Calculated properties

At the GGA-PBEsol level, Al3Cu12Ge (Im-3m, No. 229) shows a near-Fermi-level density of states (DOS, window half-width ≈ 0.4 eV) of 0.287 states/eV per atom and an alloy formation enthalpy from the Pm-3m parent compounds Cu3Ge and Cu3Al of 1.481 meV per atom.

According to DFT-LDA, Sn2Au4Sr3Ba (C2, No. 5) has a near-Fermi-level density of states (DOS, window half-width ≈ 0.4 eV) of 0.364 states/eV per atom.

According to r²SCAN+SOC, a neutral vacant copper site in In4CuMg (I4/mcm, No. 140) (24-atom cell) has a near-Fermi-level density of states (DOS, window half-width ≈ 0.4 eV) of 0.331 states/eV per atom.

According to SG4, a neutral vacant hafnium site (site 1 of 2) in ZrHf2ScN4 (P2/m, No. 10) (32-atom cell) has a near-Fermi-level density of states (DOS, window half-width ≈ 0.4 eV) of 0.235 states/eV per atom.